First-principles data

Within AM05, In1 Mn2 P2 (Cmmm) (remark: not the ground state) is found to have a DOS near EF (about ±0.2 eV) of 0.731 states/eV per atom, a near-EF spin polarization of -17.89 % and a maximum local spin moment of 1.346 μB. Within PBEsol, Cu3ScS4 (Cmmm) is found to have a lowest zone-centre optic mode frequency (negative when imaginary) of -107.5 cm-1. Within PBEsol, As1 Cu3 Mg2 (R-3m) (remark: without LO-TO splitting) is found to have a highest optical phonon frequency at Γ of 292 cm-1. Within HSE06, Hf2 N3 Na1 (P-3m1) is found to have a calculated electronic band gap of 2.99 eV. Within HSE12, B2 Ga2 Ta3 (Immm) is found to have a volume of 13.1 Å3/atom. Within r2SCAN, Ba1 P1 Ru1 (P4/nmm) is found to have an a-axis lattice constant of 4.056 Å, a lattice parameter c of 10.01 Å, a ρ of 5.433 g/cm^3 and an average nearest-neighbour interatomic distance of 2.665 Å. In1 Ru3 Sc2 (Cmmm) was studied in rev-vdW-DF2, where its DOS near EF (about ±0.2 eV) equals 0.997 states/eV per atom. Ba2 Cu1 Zn1 (R3m) (P = 4.5 GPa) was studied in r2SCAN+D3(BJ), where its DOS near EF (about ±0.2 eV) equals 0.810 states/eV per atom and its mean Fermi velocity ⟨vF⟩ equals 3.625 10⁵ m/s. Pb2CGe (P-4m2) was studied in PBEsol, where its ΔEf equals 1.00 eV atom⁻¹. Within HSE06, Al1 In1 La1 (P63/mmc) (remark: doubtful: it relaxed to a cell whose proportions differ from the given one's by over 8%) is found to have a DOS near EF (about ±0.2 eV) of 0.462 states/eV per atom, a G_VRH of 37.19 GPa, a Hill Young's modulus EH of 90.80 GPa, an elastic stiffness constant C11 of 147.1 GPa, an elastic stiffness constant C12 of 27.26 GPa and an elastic stiffness constant C13 of 48.47 GPa. Within r2SCAN+D3(BJ), Ga5 In1 Se3 Te3 (Cm) (-1% [010] uniaxial strain) is found to have a strain energy Es of 0.632 meV per atom and an applied uniaxial stress (σ > 0 for tension) of -0.723 GPa. Within EAM (force field), Ni8 Pd1 (I4/mmm) (remark: without LO-TO splitting) is found to have a highest optical phonon frequency at Γ of 278 cm-1. Within HSE06, Co1 Ge2 Ir1 Lu1 (I-4m2) is found to have a calculated electronic band gap of 0.00 eV. Within HSE06, Al1 Cr1 Ni1 Ti1 (F-43m) (+2.4% [001] uniaxial strain) is found to have a maximum local spin moment of 3.771 μB, a strain energy Es of 2.399 meV per atom and an applied uniaxial stress (σ > 0 for tension) of 2.263 GPa. F5 Li2 O1 W1 (Cm) was studied in PET-OMat-S (machine-learned potential), where its G_VRH equals 33.08 GPa, its Hill Young's modulus EH equals 83.18 GPa, its Poisson's ratio (Voigt–Reuss–Hill average) equals 0.257, its longitudinal sound velocity vl (polycrystalline) equals 4.475 km/s, its polycrystalline transverse sound velocity equals 2.558 km/s and its Debye temperature from elastic constants equals 377.5 K. Cl2 Ga1 I1 (C2/m) (P = 3 GPa) was studied in DD-RSH-CAM, where its calculated Eg^dir equals 5.363 eV.